First-principles data

Calculations on a C atom (bonded to 3 Si at 1.78 to 1.79 Å; 0.0 Å from the defect's centre; 0.2 Å into the 4H-SiC from the interface) at a C dangling bond (backed by three Si) (charge -1; 0.2 Å into the 4H-SiC from the interface) in a stack of SiO<sub>2</sub>/4H-SiC(1-100) interface with HSE06 (remark: one small model of the interface) yield a ground-state IAO charge of C of -1.21 e.